Simulation summary

[r²SCAN+D3(BJ)] NbMoSe4 [P-3m1], -3% uniaxial strain parallel to [11-20]: mean transverse strain ε_trans = 0.614 %